DFT results

Within PBE, SiC in P3m1 is found to have a calculated maximum gap around the Fermi energy of 1.744 eV and a calculated HOMO-LUMO gap of 1.744 eV. Measurements on SiC (phase not stated) find a band gap of 2.3 eV (298 K, one of two polymorphs).

The (100) facet of orthorhombic ZnSiN2 (film 13.1 angstroms in thickness) was studied in LDA (remark: doubtful: it includes the strain energy of another functional's geometry), where its surface formation energy equals 2.46 J/m2.

Ga3Al3As3SbP2 in P31m, trigonal was studied in r2SCAN, where its hole eff. mass (directional harmonic avg.) equals 0.268 m₀, its ω_max(Γ) of the simulation cell equals 406.5 cm⁻¹ and its ΔE_mix vs. P3m1 GaAlAsSb and P3m1 GaAlAsP equals -4.444 meV per atom.

Within rev-vdW-DF2, neutral Al_As (site 4 of 6) in Al7PAs6 in R3m, rhombohedral (56-atom supercell) (remark: doubtful: the moment doesn't fit the electron count, so bands are partly filled on this k-mesh) is found to have a total spin moment ms of the cell of 0.500 μB and a maximum site-projected spin moment of 0.045 μB.

Within LDA, GeCSi6 in Cm, monoclinic is found to have a mean density of states in a window of roughly ±0.4 eV centred on EF of 0.086 states/eV per atom and a ΔE_mix vs. C2/m GeSi3 and C2/m CSi3 of 2.550 meV per atom.

In5PAs4 in I-4m2, tetragonal was studied in r2SCAN, where its cell volume per atom equals 27.9 A^3/atom.

The (110) facet of face-centered cubic Pd (film 4.1 angstroms in thickness) was studied in PBEsol, where its surface formation energy equals 2.01 J/m2. Experiment gives Pd (fcc, Fm-3m) a mean surface energy of 2.1 J/m².

A film with its surfaces parallel to the (100) planes of Ca3Hg2 (approx. thickness 8 Å, Tl instead of the outermost Hg) was studied in PBE, where its E_vac − EF equals 3.09 eV.

The (11-20) facet of SrCdSnH2 in P3m1, trigonal (film 11.9 angstroms in thickness) was studied in RPBE, where its surface formation energy equals 0.38 J/m2.

A sheet of SnHfO3 in R-3 (1 layer) was studied in PBEsol, where its ionization potential equals 5.46 eV.

The (100) facet of HfTiO4 in C2/m, monoclinic (film 15.4 angstroms in thickness) was studied in PBE, where its surface formation energy equals 0.92 J/m2.

Within PBEsol, Sn2GeSeTe2 in P3m1, trigonal is found to have an a of 4.256 Å and a c-axis lattice parameter of 10.61 Å.

The (110) facet of B2 RuSi (film 8.3 angstroms in thickness) was studied in PET-OMat-S (machine-learned potential), where its surface formation energy equals 1.56 J/m2.

The (010) surface of Pt2NiCd in C2/m (8.3 Å film) was studied in PBE, where its surface formation energy equals 1.60 J/m2.

Within PBE, neutral Al_P (next to 1 Al and 3 In) in In2AlP2As in P3m1, trigonal (24-atom supercell) is found to have a mean outward displacement of first-shell atoms from the defect site of 0.104 Å and a greatest distance moved by any host atom of 0.205 Å.

MgZn4O5 in I-4, tetragonal was studied in PBEsol, where its single-crystal elastic constant C13 equals 126.3 GPa, its single-crystal elastic constant C33 equals 165.2 GPa and its single-crystal elastic constant C44 equals 66.04 GPa.

Neutral Te_S in Cd2STe in R3m, rhombohedral (28-atom cell, chemical potentials of the pure elements) was studied in PET-OMat-S (machine-learned potential), where its formation enthalpy equals 0.22 eV.

Within LDA, a film with its surfaces parallel to the (110) planes of LaCd (approx. thickness 11 Å, Hg instead of the outermost Cd) is found to have a mean density of states in a window of roughly ±0.2 eV centred on EF of 1.143 states/eV per atom.

Within PBE, W2MoSi6 in C222, orthorhombic is found to have an a of 4.616 Å, a lattice constant b of 8.005 Å and a c-axis lattice parameter of 6.637 Å.

Within HSE06, a freestanding sheet of PtS2 in P-3m1, trigonal (3 monolayers) is found to have an ionization potential of 5.83 eV.

Within PBEsol, BaPbZr2O6 in Amm2 is found to have an a of 8.326 Å, a lattice constant b of 5.887 Å and a c-axis lattice parameter of 5.957 Å.

Neutral Ga_P in Ga4N2PAs in P3m1, trigonal (32-atom supercell) was studied in PBEsol, where its mean density of states in a window of roughly ±0.4 eV centred on EF equals 0.122 states/eV per atom.

Within MACE-MPA-0+D3(BJ) (machine-learned potential), a freestanding sheet of BiSbSe2Te in R3m, rhombohedral (2 monolayers) is found to have a cleavage energy Ecl of 0.40 J/m2.

A freestanding sheet of AsSbSe2Te in R3m, rhombohedral (2 monolayers) was studied in LDA (remark: doubtful), where its conduction band minimum below the vacuum level equals 4.92 eV.

The (001) facet of orthorhombic BaI2 (film 5.3 angstroms in thickness) was studied in PBEsol, where its calculated band gap Eg equals 4.11 eV.

N_S (site 1 of 5) in Hf2Sn2Se3S5 in P1, triclinic (1 of 10 replaced) was studied in PBE+D3(BJ) (remark: doubtful), where its substitution energy E_sub equals 1.66 eV.

Within PBE, the (111) surface of Au in Fm-3m (14.1 Å film) (remark: doubtful: it includes the strain energy of another functional's geometry) is found to have a surface formation energy of 0.62 J/m2. Experiment gives Au (Fm-3m) a mean surface energy of 1.4 J/m² (solid-vapor).

Within PBE+D3(BJ), HfNbS4 in P2/m, monoclinic (remark: without LO-TO splitting) is found to have a highest-frequency Γ mode without LO–TO splitting of 363 cm⁻¹.

Within r2SCAN, YThP4 in Pmn21, orthorhombic is found to have a formation energy per atom of -1.12 eV per atom.

Within PBE, Cl_Se in Pd2Te2SeS in Pm, monoclinic (1 of 4 replaced) is found to have a substitution energy E_sub of -0.11 eV.

The (010) surface of Sc3InAlN5 in Imm2 (6.7 Å film) was studied in PBEsol, where its ionization potential equals 4.03 eV.

The (11-20) facet of MgGeN2 in P3m1, trigonal (film 8.0 angstroms in thickness) was studied in PBEsol, where its conduction band minimum below the vacuum level equals 4.17 eV.